DFT results

| compound | symmetry | system | measured | method | remark | result |
|---|---|---|---|---|---|---|
| Zr2InAl | I-4m2 | (100) surface, 8.3 Å film | - | PBEsol | - | density of states within about 0.2 eV of the Fermi level 0.821 states/eV per atom |
| ferroelectric orthorhombic HfO$_{2}$ | - | (110) surface, 7.2 Å slab | bulk HfO2 (phase not stated): band gap 5.9 eV | r2SCAN | - | calculated band gap 4.42 eV |
| HfTaNiSi$_{2}$ | C2/m, No. 12 | (010) surface, 5.7 Å slab | - | r2SCAN | - | work function 4.49 eV |
| 1T-HfSe2 | P-3m1 | In substituting for Hf, 5.56% In | - | r2SCAN+D3(BJ) | - | lattice constant a 3.758 Å; lattice constant c 6.184 Å; mean distance from the doped site to its 6 nearest neighbours 2.746 Å; change in volume per atom -0.057 % |
| GeSiC3 | Cm | neutral Si-on-Ge antisite (4-fold site), 30-atom cell | - | r2SCAN | - | density of states within about 0.4 eV of the Fermi level 0.111 states/eV per atom |
| Th2N2Se | P-3m1 | (11-20) surface, 4.0 Å film | - | HSE06 | - | ionization energy 4.62 eV |
| Pt2In3 | P-3m1 | Cd substituting for In (11-fold site), 1 in 18 | - | r2SCAN | - | density of states within about 0.4 eV of the Fermi level 0.231 states/eV per atom |
| Y$_{3}$Cu$_{2}$Zn$_{4}$ | C2/m, No. 12 | - | - | r2SCAN | - | volume 19.4 Å³ per atom |
| Ti$_{3}$Nb$_{2}$Al$_{2}$ | R-3m, No. 166 | - | - | SCAN+rVV10 | - | calculated band gap 0.00 eV |
| CaMgTaN$_{3}$ | P2$_{1}$/m, No. 11 | (100) surface, 11.5 Å slab | - | PBEsol | - | surface energy 2.12 J/m² |
| Cd$_{2}$GeAs$_{4}$ | Pnma, No. 62 | - | - | r2SCAN+SOC | doubtful: it includes the strain energy of another functional's geometry | formation energy -0.15 eV per atom |
| ScAgSn | P6$_{3}$mc, No. 186 | (10-10) surface, 7.9 Å slab | - | HSE06 | doubtful: it includes the strain energy of another functional's geometry | surface energy 1.30 J/m² |
| Hf6O | R-3 | V substituting for Hf, 1 in 24 | - | r2SCAN+SOC | - | density of states within about 0.4 eV of the Fermi level 0.601 states/eV per atom |
| La3Pt3InSn2 | Amm2 | - | - | MACE-MPA-0 (machine-learned potential) | - | shear modulus (Hill average) 36.36 GPa; Young's modulus (Hill average) 95.41 GPa; Poisson's ratio (Hill average) 0.312; longitudinal speed of sound in a polycrystal 3.596 km/s; transverse speed of sound in a polycrystal 1.880 km/s; elastic Debye temperature 216.2 K |
| ScCu4P2 | R-3m | - | - | MACE-MPA-0 (machine-learned potential) | - | lowest optical phonon at the zone centre (negative if imaginary) 83.90 cm⁻¹ |
| Al$_{4}$PAs$_{3}$ | P3m1, No. 156 | sulfur substituting for arsenic (S$_\text{As}$) (site 2 of 3), 1/12 substitution | - | r2SCAN+D4 | - | substitution energy 0.40 eV |
| SrNi4O8 | R-3m | N substituting for O (site 2 of 2), 1 in 16 | - | HSE06 | - | net spin moment of the cell 3 μB; largest spin moment on one atom 1.713 μB |
| KNa$_{2}$P | Pmmn, No. 59 | (100) surface, 4.9 Å slab | - | LDA | doubtful: it includes the strain energy of another functional's geometry | surface energy 0.38 J/m² |
| GaAlAsSb | Pmm2, No. 25 | (010) surface, 18.8 Å slab | - | rVV10 | doubtful: it includes the strain energy of another functional's geometry | surface energy 0.70 J/m² |
| GaSb | P4$_{2}$/mnm, No. 136 | (001) surface, 4.3 Å slab | bulk GaSb (zinc-blende, F-43m): band gap 0.68 eV (direct) | vdW-DF2 | - | calculated smallest direct gap 1.247 eV |
| CsRb$_{3}$Sc$_{4}$S$_{8}$ | R3m, No. 160 | - | - | MACE-MPA-0 (machine-learned potential) | - | elastic constant C44 20.39 GPa; highest zone-centre vibration of the computed cell 324.3 cm⁻¹; energy of mixing from CsScS2 and RbScS2 in the R3m structure 3.654 meV/atom; Poisson's ratio (Hill average) 0.263; longitudinal speed of sound in a polycrystal 4.819 km/s; transverse speed of sound in a polycrystal 2.732 km/s |
| BaSrSi | F-43m, No. 216 | (110) surface, 13.6 Å slab | - | LDA | - | surface energy 0.70 J/m² |
| CrCoPt2 | P4/mmm | neutral Pt-on-Cr antisite, 32-atom cell | - | PBEsol | doubtful | density of states within about 0.4 eV of the Fermi level 1.085 states/eV per atom; spin polarisation near the Fermi level 69.87 %; net spin moment of the cell 4.21 μB; largest spin moment on one atom 2.611 μB |
| RbHgBr3 | C2/m | (110) surface, 8.3 Å film | - | MS0 | doubtful: it includes the strain energy of another functional's geometry | surface energy 0.09 J/m² |